Within r²SCAN, Ag2 Bi1 Ni6 Sb1 Sn4 (P1, triclinic) is found to have a ρ_calc of 9.229 g cm⁻³, a mean nearest-neighbour (NN) spacing of 2.584 angstrom, a lattice constant a of 6.371 angstrom, a cell parameter along the b axis of 6.681 angstrom, a unit-cell parameter c of 6.685 angstrom and a d_avg (Ag site to first-shell neighbours) of 2.848 angstrom.

Co1 Lu4 O12 Sc2 (P1, triclinic) was studied in r²SCAN, where its ρ_calc equals 7.736 g cm⁻³, its mean nearest-neighbour (NN) spacing equals 2.009 angstrom, its lattice constant a equals 6.111 angstrom, its cell parameter along the b axis equals 6.151 angstrom, its unit-cell parameter c equals 6.172 angstrom and its average Co-site bond length (6 nearest neighbors) equals 1.880 angstrom.

Within r²SCAN, Ag1 Si2 Ti1 (P4/nmm, tetragonal) is found to have a ρ_calc of 5.769 g cm⁻³, a mean nearest-neighbour (NN) spacing of 2.637 angstrom, a lattice constant a of 3.684 angstrom, a unit-cell parameter c of 8.988 angstrom and an average Ti-site bond length (8 nearest neighbors) of 2.676 angstrom.

Cr1 F5 (C2/m, monoclinic) was studied in rev-vdW-DF2, where its ρ_calc equals 3.207 g cm⁻³, its mean nearest-neighbour (NN) spacing equals 1.762 angstrom, its lattice constant a equals 9.115 angstrom, its cell parameter along the b axis equals 13.57 angstrom, its unit-cell parameter c equals 4.943 angstrom and its β angle of the conventional unit cell equals 95.17 degrees.

As measured, NaSe (Li2O2 type, P63/mmc) has a density of 3.35 g/cm³. Within GGA-PBEsol, NaSe (Cmce) is found to have a ρ_calc of 3.620 g cm⁻³, a mean nearest-neighbour (NN) spacing of 2.732 angstrom, a lattice constant a of 8.168 angstrom, a cell parameter along the b axis of 8.614 angstrom, a unit-cell parameter c of 5.317 angstrom and a d_avg (Se site to first-shell neighbours) of 2.500 angstrom.

Experimentally, IrC6N6H3 (P-31m) has a = 6.61, c = 5.86 Å (trigonal). IrC₆N₆H₃ (P-31m, trigonal) was studied in HSE, where its ρ_calc equals 2.623 g cm⁻³, its mean nearest-neighbour (NN) spacing equals 1.224 angstrom, its lattice constant a equals 6.739 angstrom, its unit-cell parameter c equals 5.655 angstrom and its average Ir-site bond length (6 nearest neighbors) equals 2.010 angstrom.

Within GGA-PBEsol, Co1 Ir7 Pd4 (C2, monoclinic) is found to have a ρ_calc of 18.19 g cm⁻³, a mean nearest-neighbour (NN) spacing of 2.649 angstrom, a lattice constant a of 8.977 angstrom, a cell parameter along the b axis of 8.106 angstrom, a unit-cell parameter c of 4.668 angstrom and a β angle of the conventional unit cell of 100.4 degrees.

In3 Ni4 Sb1 Sn2 (P3m1, trigonal) was studied in r²SCAN, where its ρ_calc equals 8.355 g cm⁻³, its mean nearest-neighbour (NN) spacing equals 2.556 angstrom, its lattice constant a equals 4.107 angstrom, its unit-cell parameter c equals 12.77 angstrom and its average Ni-site bond length (8 nearest neighbors) equals 2.642 angstrom.

Within GGA-PBEsol, Fe2 Pd1 (P-3m1, trigonal) is found to have a ρ_calc of 9.479 g cm⁻³, a mean nearest-neighbour (NN) spacing of 2.511 angstrom, a lattice constant a of 4.150 angstrom, a unit-cell parameter c of 5.122 angstrom and an average Pd-site bond length (14 nearest neighbors) of 2.719 angstrom.

Within r2SCAN+D3(BJ), VSn4S6Se4 (P3m1) is found to have a ρ_calc of 4.925 g cm⁻³, a mean nearest-neighbour (NN) spacing of 2.578 angstrom, a lattice constant a of 3.672 angstrom, a unit-cell parameter c of 29.86 angstrom and an average V-site bond length (6 nearest neighbors) of 2.502 angstrom.

Within r²SCAN, Ge1 Pb6 Si5 (P3m1, trigonal) is found to have a ρ_calc of 6.723 g cm⁻³, a mean nearest-neighbour (NN) spacing of 2.599 angstrom, a lattice constant a of 4.311 angstrom, a unit-cell parameter c of 22.35 angstrom and an average Pb-site bond length (4 nearest neighbors) of 2.806 angstrom.

Within GGA-PBEsol, Fe1 Hf1 Mn1 Rh1 (P-42m, tetragonal) is found to have a ρ_calc of 11.56 g cm⁻³, a mean nearest-neighbour (NN) spacing of 2.606 angstrom, a lattice constant a of 6.138 angstrom and a unit-cell parameter c of 5.982 angstrom.

Within GGA-PBEsol, Ba1 Hf1 Na2 Se4 (I-42m, tetragonal) is found to have a ρ_calc of 4.813 g cm⁻³, a mean nearest-neighbour (NN) spacing of 2.693 angstrom, a lattice constant a of 7.534 angstrom, a unit-cell parameter c of 8.239 angstrom and an average Na-site bond length (5 nearest neighbors) of 3.069 angstrom.

Co1 Fe1 I1 P1 (Pmm2, orthorhombic) was studied in r2SCAN+rVV10, where its ρ_calc equals 6.096 g cm⁻³, its mean nearest-neighbour (NN) spacing equals 2.229 angstrom, its lattice constant a equals 3.696 angstrom, its cell parameter along the b axis equals 3.734 angstrom, its unit-cell parameter c equals 5.382 angstrom and its average I-site bond length (4 nearest neighbors) equals 2.460 angstrom.

Mo3Ni2AgAl15 (Cm) was studied in r²SCAN, where its ρ_calc equals 4.780 g cm⁻³, its mean nearest-neighbour (NN) spacing equals 2.641 angstrom, its lattice constant a equals 4.955 angstrom, its cell parameter along the b axis equals 8.569 angstrom, its unit-cell parameter c equals 15.11 angstrom and its β angle of the conventional unit cell equals 96.11 degrees.

Ag1 Al1 Hf1 Pd1 (P-43m, cubic) was studied in r²SCAN, where its ρ_calc equals 10.28 g cm⁻³, its mean nearest-neighbour (NN) spacing equals 2.768 angstrom and its lattice constant a equals 6.474 angstrom.

Hg4 S1 Se2 Te1 (I-42m, tetragonal) was studied in r²SCAN, where its ρ_calc equals 7.723 g cm⁻³, its mean nearest-neighbour (NN) spacing equals 2.640 angstrom, its lattice constant a equals 6.226 angstrom, its unit-cell parameter c equals 12.43 angstrom and its average Hg-site bond length (4 nearest neighbors) equals 2.697 angstrom.

Ge5 S1 Se3 Te1 (R3m, rhombohedral) (R3m ordering, 21% unlike pairs) was studied in r²SCAN, where its ρ_calc equals 5.276 g cm⁻³, its mean nearest-neighbour (NN) spacing equals 2.642 angstrom, its lattice constant a equals 3.947 angstrom and its unit-cell parameter c equals 106.3 angstrom.

Pt1 S2 Se2 Ti1 (P-3m1, trigonal) was studied in r2SCAN+rVV10, where its ρ_calc equals 6.190 g cm⁻³, its mean nearest-neighbour (NN) spacing equals 2.473 angstrom, its lattice constant a equals 3.571 angstrom, its unit-cell parameter c equals 11.29 angstrom and its average Pt-site bond length (6 nearest neighbors) equals 2.485 angstrom.

Within r²SCAN, Pt1 Ru1 (R-3m, rhombohedral) is found to have a ρ_calc of 17.05 g cm⁻³, a mean nearest-neighbour (NN) spacing of 2.729 angstrom, a lattice constant a of 2.736 angstrom, a unit-cell parameter c of 13.35 angstrom and an average Ru-site bond length (12 nearest neighbors) of 2.732 angstrom.

Within r²SCAN, C2 Ga2 Ta5 Ti1 (Amm2, orthorhombic) is found to have a ρ_calc of 12.81 g cm⁻³, a mean nearest-neighbour (NN) spacing of 2.256 angstrom, a lattice constant a of 8.341 angstrom, a cell parameter along the b axis of 3.220 angstrom, a unit-cell parameter c of 10.77 angstrom and an average Ta-site bond length (2 nearest neighbors) of 2.189 angstrom.

Ag1 Al5 Cu4 (P4/mmm, tetragonal) (uniaxial strain ε = -2.4% along [110]) was studied in r²SCAN, where its ρ_calc equals 6.023 g cm⁻³ and its mean nearest-neighbour (NN) spacing equals 2.597 angstrom.

ZrTiMn2Co2 (C2221) was studied in GGA-PBEsol, where its ρ_calc equals 7.866 g cm⁻³, its mean nearest-neighbour (NN) spacing equals 2.492 angstrom, its lattice constant a equals 6.781 angstrom, its cell parameter along the b axis equals 6.786 angstrom and its unit-cell parameter c equals 6.732 angstrom.

Sr3Bi2Se4Te2 (R-3m) was studied in r2SCAN+D3(BJ), where its ρ_calc equals 5.968 g cm⁻³, its mean nearest-neighbour (NN) spacing equals 3.080 angstrom, its lattice constant a equals 4.367 angstrom, its unit-cell parameter c equals 63.27 angstrom and its average Se-site bond length (6 nearest neighbors) equals 3.111 angstrom.